## Y₂Cr₂O₇ [C2/m, monoclinic]
r2SCAN+SOC results
orbital moments (spins along [0.46 0.01 1], Cr): -0.030 μB
orbital moments (spins along [0.05 1 −0.08], Cr): -0.030 μB

## tetragonal NbAs(001) grown on tetragonal BaNb₄O₆(001)
r2SCAN+rVV10 results
remark: the work of separation and contact potential missed their lab checks
work of separation: 0.87 J/m²
shortest distance across: 2.83 Å